DFT results

rev-vdW-DF2 gives I loss from Ta(NH2)I4* to give Ta(NH2)I3* and I* on the N-terminated (10-11) facet of epsilon-TaN (remark: this method missed its lab check; the barrier may be far too high, as the path may not begin at the reactant's lowest pose) an energy barrier for the surface reaction from the adsorbed initial state of 0.66 eV.
optB88-vdW//rev-vdW-DF2 predicts that the reaction SiClCH3* → CH3* + SiCl* on Mo(110) (remark: the same calculation in rev-vdW-DF2 missed its lab check) has an energy barrier for the surface reaction from the adsorbed initial state of 0.44 eV.